Simulation summary

r²SCAN + spin-orbit coupling predicts that electron carriers in gamma-Sn₂Bi₂O₇ has a peak thermoelectric power factor per relaxation time at room temperature of 6.7 ×10¹⁰ W/(m K² s), a peak thermoelectric power factor per relaxation time at 600 K of 15 ×10¹⁰ W/(m K² s) and a peak thermoelectric power factor per relaxation time at 900 K of 23 ×10¹⁰ W/(m K² s).
r²SCAN + spin-orbit coupling predicts that hole carriers in SnHgAg₂S₄ [I4̄2m] (remark: The undoped crystal's own electrons and holes change the coefficient by 10 μV/K or more up to 10¹⁹ per cm³ at 600 K and up to 10²⁰ at 900 K, and the second set's often at heavier doping and lower temperature too. Those values, of which some even have their sign reversed, hang on the gap, and on giving electrons and holes the same relaxation time. r2SCAN usually makes a gap too narrow. HSE06 gives these bands a gap of 0.96 eV) has a peak thermoelectric power factor per relaxation time at room temperature of 14 ×10¹⁰ W/(m K² s), a peak thermoelectric power factor per relaxation time at 600 K of 43 ×10¹⁰ W/(m K² s) and a peak thermoelectric power factor per relaxation time at 900 K of 65 ×10¹⁰ W/(m K² s).
r²SCAN + spin-orbit coupling gives hole carriers in Cu₃PO₄ [P4̄3m] (remark: The undoped crystal's own electrons and holes change the coefficient by 10 μV/K or more up to 10²¹ per cm³ at 300 K, up to 10²¹ at 600 K and up to 10²¹ at 900 K, and the second set's often at heavier doping and lower temperature too. Those values, of which some even have their sign reversed, hang on the overlap, and on giving electrons and holes the same relaxation time. r2SCAN can close a real gap. HSE06 gives these bands a gap of 1.15 eV) a peak thermoelectric power factor per relaxation time at room temperature of 3.4 ×10¹⁰ W/(m K² s), a peak thermoelectric power factor per relaxation time at 600 K of 3.3 ×10¹⁰ W/(m K² s) and a peak thermoelectric power factor per relaxation time at 900 K of 0.47 ×10¹⁰ W/(m K² s).
HSE06 + spin-orbit coupling gives hole carriers in SnPtS [Pca2₁] a peak thermoelectric power factor per relaxation time at room temperature of 21 ×10¹⁰ W/(m K² s), a peak thermoelectric power factor per relaxation time at 600 K of 50 ×10¹⁰ W/(m K² s) and a peak thermoelectric power factor per relaxation time at 900 K of 70 ×10¹⁰ W/(m K² s).
r²SCAN + spin-orbit coupling gives electron carriers in SrBa₃Si₈O₈N₈ [P1] a peak thermoelectric power factor per relaxation time at room temperature of 4.2 ×10¹⁰ W/(m K² s), a peak thermoelectric power factor per relaxation time at 600 K of 7.9 ×10¹⁰ W/(m K² s) and a peak thermoelectric power factor per relaxation time at 900 K of 11 ×10¹⁰ W/(m K² s).
HSE06 + spin-orbit coupling predicts that hole carriers in Nb₂BaO₆ [Pbam] has a peak thermoelectric power factor per relaxation time at room temperature of 15 ×10¹⁰ W/(m K² s), a peak thermoelectric power factor per relaxation time at 600 K of 31 ×10¹⁰ W/(m K² s) and a peak thermoelectric power factor per relaxation time at 900 K of 44 ×10¹⁰ W/(m K² s).
r²SCAN + spin-orbit coupling predicts that hole carriers in NbTaCu₆S₈ [P4̄m2] has a peak thermoelectric power factor per relaxation time at room temperature of 15 ×10¹⁰ W/(m K² s), a peak thermoelectric power factor per relaxation time at 600 K of 34 ×10¹⁰ W/(m K² s) and a peak thermoelectric power factor per relaxation time at 900 K of 43 ×10¹⁰ W/(m K² s).
r²SCAN + spin-orbit coupling predicts that electron carriers in Ba₂P₂TeO₉ [P1̄] has a peak thermoelectric power factor per relaxation time at room temperature of 6.7 ×10¹⁰ W/(m K² s), a peak thermoelectric power factor per relaxation time at 600 K of 11 ×10¹⁰ W/(m K² s) and a peak thermoelectric power factor per relaxation time at 900 K of 13 ×10¹⁰ W/(m K² s).
r²SCAN + spin-orbit coupling gives hole carriers in La₄As₂O₄S₅ [P1] a peak thermoelectric power factor per relaxation time at room temperature of 7.1 ×10¹⁰ W/(m K² s), a peak thermoelectric power factor per relaxation time at 600 K of 11 ×10¹⁰ W/(m K² s) and a peak thermoelectric power factor per relaxation time at 900 K of 12 ×10¹⁰ W/(m K² s).
HSE06 + spin-orbit coupling predicts that holes in AgCuZnSnTe4 [I-4] has a peak thermoelectric power factor per relaxation time at room temperature of 4.8 ×10¹⁰ W/(m K² s), a peak thermoelectric power factor per relaxation time at 600 K of 15 ×10¹⁰ W/(m K² s) and a peak thermoelectric power factor per relaxation time at 900 K of 32 ×10¹⁰ W/(m K² s).
HSE06 + spin-orbit coupling predicts that electron carriers in YBiP₂O₈ [I4̄m2] has a maximum S²σ/τ at room temperature for abs(S) ≥ 100 μV/K of 11 ×10¹⁰ W/(m K² s).
r²SCAN + spin-orbit coupling predicts that holes in Ca3AlAs3 [Pnma] (remark: The undoped crystal's own electrons and holes change the coefficient by 10 μV/K or more up to 10¹⁸ per cm³ at 900 K, and the second set's often at heavier doping and lower temperature too. Those values hang on the gap, and on giving electrons and holes the same relaxation time. r2SCAN usually makes a gap too narrow. HSE06 gives these bands a gap of 1.26 eV) has a maximum S²σ/τ at room temperature for abs(S) ≥ 100 μV/K of 3.8 ×10¹⁰ W/(m K² s).
r²SCAN + spin-orbit coupling predicts that hole carriers in AsSe₂ [C2/m] (remark: The undoped crystal's own electrons and holes change the coefficient by 10 μV/K or more up to 10¹⁹ per cm³ at 900 K, and the second set's often at heavier doping and lower temperature too. Those values hang on the gap, and on giving electrons and holes the same relaxation time. r2SCAN usually makes a gap too narrow. HSE06 gives these bands a gap of 1.06 eV) has a maximum S²σ/τ at 600 K for abs(S) ≥ 100 μV/K of 26 ×10¹⁰ W/(m K² s).
r²SCAN + spin-orbit coupling gives electron carriers in Ba₂SiSe₃S [P2₁/m] a peak thermoelectric power factor per relaxation time at room temperature of 7.9 ×10¹⁰ W/(m K² s), a peak thermoelectric power factor per relaxation time at 600 K of 21 ×10¹⁰ W/(m K² s) and a peak thermoelectric power factor per relaxation time at 900 K of 35 ×10¹⁰ W/(m K² s).
r²SCAN + spin-orbit coupling predicts that hole carriers in C₁₀H₁₄CdN₄O₄ [P1̄] has a peak thermoelectric power factor per relaxation time at room temperature of 8.1 ×10¹⁰ W/(m K² s), a peak thermoelectric power factor per relaxation time at 600 K of 8.6 ×10¹⁰ W/(m K² s) and a peak thermoelectric power factor per relaxation time at 900 K of 8.3 ×10¹⁰ W/(m K² s).
HSE06 + spin-orbit coupling gives electron carriers in pyrite-type PtP₂ [Pa3̄] a peak thermoelectric power factor per relaxation time at room temperature of 23 ×10¹⁰ W/(m K² s), a peak thermoelectric power factor per relaxation time at 600 K of 61 ×10¹⁰ W/(m K² s) and a peak thermoelectric power factor per relaxation time at 900 K of 98 ×10¹⁰ W/(m K² s).
r²SCAN + spin-orbit coupling gives holes in Dy2O2(CN2) [P-3m1] a peak thermoelectric power factor per relaxation time at room temperature of 17 ×10¹⁰ W/(m K² s), a peak thermoelectric power factor per relaxation time at 600 K of 38 ×10¹⁰ W/(m K² s) and a peak thermoelectric power factor per relaxation time at 900 K of 52 ×10¹⁰ W/(m K² s).
HSE06 + spin-orbit coupling predicts that hole carriers in Ba₂P₂S₆ [P2₁/c] has a peak thermoelectric power factor per relaxation time at room temperature of 16 ×10¹⁰ W/(m K² s), a peak thermoelectric power factor per relaxation time at 600 K of 22 ×10¹⁰ W/(m K² s) and a peak thermoelectric power factor per relaxation time at 900 K of 24 ×10¹⁰ W/(m K² s).
r²SCAN + spin-orbit coupling predicts that holes in Zn4B6O12Se [I-43m] has a peak thermoelectric power factor per relaxation time at room temperature of 16 ×10¹⁰ W/(m K² s), a peak thermoelectric power factor per relaxation time at 600 K of 21 ×10¹⁰ W/(m K² s) and a peak thermoelectric power factor per relaxation time at 900 K of 22 ×10¹⁰ W/(m K² s).
r²SCAN + spin-orbit coupling gives holes in CaAl12Si4O27 [P-3] (remark: The holes are so heavy that they may hop rather than move in bands, which the calculation assumes) a peak thermoelectric power factor per relaxation time at room temperature of 9.9 ×10¹⁰ W/(m K² s), a peak thermoelectric power factor per relaxation time at 600 K of 12 ×10¹⁰ W/(m K² s) and a peak thermoelectric power factor per relaxation time at 900 K of 13 ×10¹⁰ W/(m K² s).
HSE06 + spin-orbit coupling predicts that electron carriers in orthorhombic perovskite InLaO₃ has a peak thermoelectric power factor per relaxation time at room temperature of 2.7 ×10¹⁰ W/(m K² s), a peak thermoelectric power factor per relaxation time at 600 K of 7.6 ×10¹⁰ W/(m K² s) and a peak thermoelectric power factor per relaxation time at 900 K of 14 ×10¹⁰ W/(m K² s).
HSE06 + spin-orbit coupling gives electron carriers in Ag₂GeS₃ [Cc] a peak thermoelectric power factor per relaxation time at room temperature of 1.8 ×10¹⁰ W/(m K² s), a peak thermoelectric power factor per relaxation time at 600 K of 4.7 ×10¹⁰ W/(m K² s) and a peak thermoelectric power factor per relaxation time at 900 K of 8.3 ×10¹⁰ W/(m K² s).
HSE06 + spin-orbit coupling gives holes in PbSb2O6 [P-31m] a peak thermoelectric power factor per relaxation time at room temperature of 6.9 ×10¹⁰ W/(m K² s), a peak thermoelectric power factor per relaxation time at 600 K of 24 ×10¹⁰ W/(m K² s) and a peak thermoelectric power factor per relaxation time at 900 K of 47 ×10¹⁰ W/(m K² s).
r²SCAN + spin-orbit coupling gives electron carriers in CaGeB₂O₆ [R3̄] a peak thermoelectric power factor per relaxation time at room temperature of 8.7 ×10¹⁰ W/(m K² s), a peak thermoelectric power factor per relaxation time at 600 K of 20 ×10¹⁰ W/(m K² s) and a peak thermoelectric power factor per relaxation time at 900 K of 30 ×10¹⁰ W/(m K² s).